DFT results

Task: estimate the PBEsol on HSE06 geometries result for a Si_Al-S_N pair in w-aluminum nitride (charge +1, spin 1/2, about Cs symmetry, nucleus: Al with 4 N at 1.89 to 1.93 Å, 3.28 Å from the atom with the most spin) (remark: the isotropic part lacks core polarization).
Answer: ²⁷Al Fermi contact coupling A_iso 65.6 MHz and axial part b of the aluminum-27 hyperfine interaction (A∥ = A_iso + 2b) 2.45 MHz

Task: estimate the r²SCAN on HSE06 geometries result for a Si_Al-Mg_Al pair in theta-alumina (charge +1, spin 1/2, on the Al site with 4 O at a mean 1.77 Å and the Al site with 6 O at a mean 1.93 Å, about C1 symmetry, nucleus: Al with 4 O at 1.73 to 1.83 Å, 1.83 Å from the atom with the most spin) (remark: HSE06, which gave the structure, may spread the hole too far; the isotropic part lacks core polarization).
Answer: ²⁷Al Fermi contact coupling A_iso -19.8 MHz and axial part b of the aluminum-27 hyperfine interaction (A∥ = A_iso + 2b) 0.69 MHz